First-principles data

| Crystal | Space group | Case | Functional | Work function [eV] |
|---|---|---|---|---|
| Ta3IrRh2 | P4/mmm | (101) surface, 5.5 Å film | r2SCAN meta-GGA | 4.12 |